Calculated properties

formula & symmetry & theory & remark & highest phonon wavenumber at q = 0 (without LO–TO splitting) [cm-1] \\
\hline
ZnSnSe$_2$ & No. 59 & rVV10 & without LO-TO splitting & 220 \\
RbBrF$_2$ & No. 194 & r2SCAN meta-GGA & without LO-TO splitting & 504 \\
Al$_2$Cu$_3$Ag & No. 156 & PET-OMat-S (machine-learned potential) & without LO-TO splitting & 303 \\
BeZn2STe2 & P63mc & r2SCAN meta-GGA & without LO-TO splitting & 579 \\